When Cd1 O2 Sr1 (No. 123) is calculated with PBEsol, the electronic DOS in a window of about ±0.2 eV centered on the Fermi energy is 0.104 states/eV per atom.
When Rh3 Ru1 (No. 65) is calculated with LDA, the electronic DOS in a window of about ±0.2 eV centered on the Fermi energy is 1.211 states/eV per atom and the average band velocity magnitude at E$_F$ is 4.935 10⁵ m/s.
When Ca1 Ge1 La2 N1 (No. 123) (in the CaLa$_2$SnN lattice) is calculated with HSE06, the electronic DOS in a window of about ±0.2 eV centered on the Fermi energy is 0.346 states/eV per atom.
We ran OFR2 on Nb1 Ru2 Ti1 (No. 63) (remark: doubtful: the average over energy may be far from the value at the Fermi level itself, and can even change the other way) and found that its electronic DOS in a window of about ±0.2 eV centered on the Fermi energy is 1.093 states/eV per atom.